crystal & symmetry & case & method & result & experiment \\
\hline
KCaI2Br & P1, no. 1 & +1% (001) biaxial strain & GW (G₀W₀@r2SCAN) & calculated direct gap E_g,dir 6.422 eV & - \\
BaGa2Ge2 & I4/mmm & - & PET-OMat-S (machine-learned potential) & G_H 11.60 GPa; VRH Young's modulus 32.08 GPa; elastic tensor component C11 54.97 GPa; elastic tensor component C12 37.06 GPa; elastic tensor component C13 40.81 GPa; elastic tensor component C33 67.50 GPa & - \\
Sn2Ge2Se3Te & Pm, no. 6 & uniaxial strain ∥ [010]: +4.5%, transverse dimensions constant & rVV10 & calculated direct gap E_g,dir 0.652 eV & - \\
BaVN2 & P4/nmm & - & MS1 & ΔE_f -0.93 eV per atom & - \\
Zr5TiN6 & P-6m2, no. 187 & - & MS-PBEl & atomic volume 11.7 Å3/atom & - \\
Cd2Be2S3Se & Amm2, no. 38 & - & mBJ & conduction-band effective mass 0.30 m_e & - \\
Bi2S3 & R-3c & - & hybrid DFT (HSE06) & calculated bandgap 1.74 eV & Bi2S3 (Pnma): band gap = 1.27 eV \\
In2ScAlAs4 & R3m, no. 160 & - & r2SCAN+D3(BJ)-ATM & calculated bandgap 1.21 eV & - \\